wurtzite AlN (P63mc)
functional: LDA
mass per unit volume: 3.320 g/cm3
mean nearest-neighbour (NN) spacing: 1.879 Å
lattice parameter a: 3.092 Å
lattice parameter c: 4.953 Å
average distance from the Al site to its 4 nearest neighbors: 1.882 Å
experiment: density 3.26 g/cm³ (point group 6mm), a = 3.11, c = 4.982 Å (fully relaxed)

Ti<sub>3</sub>Pt<sub>3</sub>Ga<sub>2</sub>B (Amm2, No. 38)
functional: PBEsol
mass per unit volume: 11.46 g/cm3
mean nearest-neighbour (NN) spacing: 2.433 Å
lattice parameter a: 3.292 Å
lattice parameter c: 6.769 Å
Pt-site bond distance averaged over the first neighbor shell: 2.593 Å